Q: What does r²SCAN+rVV10 give for SnHg₂Cs₂Cl₄ (I4/mmm)?
A: The shortest Sn–Cl bond length is 2.75 Å, the d_NN(Hg–Hg) is 2.76 Å and the shortest Cs–Cl bond length is 3.59 Å.

Q: What does DFT (r2SCAN) give for Pt₆La₂Ge (C2/m)?
A: The shortest Pt–Ge bond length is 2.50 Å and the shortest La–Pt bond length is 2.99 Å.

Task: estimate the r²SCAN+rVV10 result for AuPbF₄ (P-1).
Answer: shortest Au–F bond length 1.93 Å and shortest Pb–F bond length 2.34 Å

Q: What does DFT (r2SCAN) give for Pt₅MnSc₄ (P4/mmm)?
A: The shortest Mn–Pt bond length is 2.75 Å and the shortest Sc–Pt bond length is 2.80 Å.